{"compound": "bare TiN(100) slab", "system": "TiI4 adsorbed on a full inhibitor layer of aniline (bound by aniline → C6H6N* + ½ H2; 4.5 per nm²), less one molecule per cell,, surface cell area 1.78 nm²", "method": "optB88-vdW//r²SCAN+rVV10", "remark": "not checked against measurements", "E_ads of the molecule (negative = bound) [eV]": -0.84}
{"compound": "a-SiO2 slab with 4.1 surface OH per nm²", "system": "H2O adsorbed on a full inhibitor layer of octylphosphonic acid (bound by OctPO3H2 + OH* → PC8H18O3* + H2O; 4.1 per nm²), surface cell area 1.45 nm²", "method": "optB88-vdW//r²SCAN+rVV10", "remark": "r2SCAN+rVV10 missed its lab check on layers' densities and losses; one patch of a glass that a learned potential made; the reference surface relaxed to a lower form; the slab has a lower form", "E_ads of the molecule (negative = bound) [eV]": -0.91}